Computed values

- fluorinated rutile SnO2(110) slab with 9.3 surface F per nm², reaction Sn* + 4 F* + Al(CH3)3(g) → Sn vacancy + SnF3(CH3)(g) + AlF(CH3)2(g) at a top Sn atom (originally bonded to 5 O and 1 F), 1.29 nm² cell: RPBE//r2SCAN+rVV10 (remark: r2SCAN+rVV10 missed its lab check on which materials etch; sensitive to the slab's thickness) net reaction energy per atom removed 0.87 eV